DFT results

* CsTa3O8 (R-3c), temperature: 300: r2SCAN meta-GGA κ_L along c at 300 K (r2SCAN-BTE) 3.46 W m-1 K-1
* IrTeSe (Pnma), temperature: 300: r2SCAN meta-GGA κ_L along c at 300 K (r2SCAN-BTE) 10.61 W m-1 K-1
* cubic AlF3 (aluminum fluoride) (Fd-3m), temperature: 300: r2SCAN meta-GGA κ_L along c at 300 K (r2SCAN-BTE) 13.98 W m-1 K-1 [experiment: AlF3 (phase not stated): thermal conductivity = 0.31 W/(m K) (cross-plane, 0.194-0.544 um film on sapphire)]
* trigonal MgAs2O6 (P-31m), temperature: 300: r2SCAN meta-GGA κ_L along c at 300 K (r2SCAN-BTE) 9.35 W m-1 K-1, lattice heat conductivity over linear thermal expansivity (λ_lat/α) at 300 K with the r2SCAN functional 2.37 MW/m
* tetragonal ordered BeSe0.5S0.5 (P-4m2), temperature: 300, grain: 100: r2SCAN meta-GGA κ_L along c at 300 K (r2SCAN-BTE) 62.09 W m-1 K-1
* hexagonal LuGaO3 (P63cm), temperature: 300: r2SCAN meta-GGA κ_L along c at 300 K (r2SCAN-BTE) 16.88 W m-1 K-1
* rhombohedral TlCu3In6GeTe13 (R3), temperature: 300: r²SCAN+rVV10 κ_L along c at 300 K (r2SCAN-BTE) 0.26 W m-1 K-1
* Be2GeO4 (Pc), temperature: 300: r2SCAN meta-GGA κ_L along c at 300 K (r2SCAN-BTE) 58.87 W m-1 K-1, r2SCAN isotope effect P = (κ_pure − κ_nat)/κ_nat on the lattice thermal conductivity at 300 K 7.2 %
* cubic Cs3BiTe3 (P213), temperature: 300: r²SCAN+rVV10 κ_L along c at 300 K (r2SCAN-BTE) 0.18 W m-1 K-1
* rhombohedral ZnAlAsSe (R3m), temperature: 300: r²SCAN+rVV10 κ_L along c at 300 K (r2SCAN-BTE) 16.93 W m-1 K-1
* monoclinic ZrSn7O16 (P2/m), temperature: 300: r2SCAN meta-GGA κ_L along c at 300 K (r2SCAN-BTE) 27.11 W m-1 K-1
* cubic NdRhTe (F-43m), temperature: 300: r²SCAN+rVV10 κ_L along c at 300 K (r2SCAN-BTE) 3.80 W m-1 K-1
* trigonal ordered Cd0.5Zn0.5Te0.5S0.5 (P3m1), temperature: 300: r2SCAN meta-GGA κ_L along c at 300 K (r2SCAN-BTE) 9.04 W m-1 K-1
* hexagonal YNb3O6 (P6322), temperature: 300: r2SCAN meta-GGA κ_L along c at 300 K (r2SCAN-BTE) 11.73 W m-1 K-1
* orthorhombic ordered Ge0.5Si0.5O2 (Cmmm), temperature: 300, grain: 20: r2SCAN meta-GGA κ_L along c at 300 K (r2SCAN-BTE) 68.04 W m-1 K-1
* tetragonal ordered Ga0.5Al0.5Sb (P-4m2), temperature: 300: r²SCAN+rVV10 κ_L along c at 300 K (r2SCAN-BTE) 39.45 W m-1 K-1
* stannite Cu2HgSiTe4 (I-42m), temperature: 300: r²SCAN+rVV10 κ_L along c at 300 K (r2SCAN-BTE) 2.14 W m-1 K-1
* AlSb (F-43m), temperature: 300: r2SCAN meta-GGA κ_L along c at 300 K (r2SCAN-BTE) 61.50 W m-1 K-1 [experiment: thermal conductivity = 0.56 W/(cm K)]
* GaAl2P3 (R3m), temperature: 300, grain: 20: r²SCAN+rVV10 κ_L along c at 300 K (r2SCAN-BTE) 37.73 W m-1 K-1
* CuAu-ordered Ga0.5Al0.5N (P-4m2), temperature: 300: r2SCAN meta-GGA κ_L along c at 300 K (r2SCAN-BTE) 118.51 W m-1 K-1
* tetragonal Pd3Pt5Se8 (P-4), temperature: 300, grain: 50: r2SCAN meta-GGA κ_L along c at 300 K (r2SCAN-BTE) 11.14 W m-1 K-1, r2SCAN lattice thermal conductivity for 50 nm grains normalized to the bulk value at 300 K 30 %
* AuAlO2 (R-3m), temperature: 300: r2SCAN meta-GGA κ_L along c at 300 K (r2SCAN-BTE) 34.98 W m-1 K-1, lattice heat conductivity over linear thermal expansivity (λ_lat/α) at 300 K with the r2SCAN functional 5.36 MW/m
* tetragonal Cs8Ta6O19 (cesium hexatantalate) (I4/m), temperature: 300: r2SCAN meta-GGA κ_L along c at 300 K (r2SCAN-BTE) 0.54 W m-1 K-1
* rhombohedral ordered Sn0.5Ge0.5Te (R3m), temperature: 300: r²SCAN+rVV10 κ_L along c at 300 K (r2SCAN-BTE) 0.61 W m-1 K-1